Simulation summary

| compound | space group | theory | occupation n_2p per C atom | DOS-weighted average of E − E_VBM over occupied C 2p states [eV] | occupation n_1s per H atom | DOS-weighted average of E − E_VBM over occupied H 1s states [eV] | occupation n_3p per P atom | DOS-weighted average of E − E_VBM over occupied P 3p states [eV] |
|---|---|---|---|---|---|---|---|---|
| C₁₃H₁₄N₃O₄P | C2 | r²SCAN+rVV10 | 2.7 | -5.21 | 0.6 | -6.73 | 1.1 | -6.58 |